We ran DFT-r2SCAN on Co substituting for Hg in Cu2HgSiS4 [Pmn21] (1 in 4) and found that its substitution energy is -0.45 eV.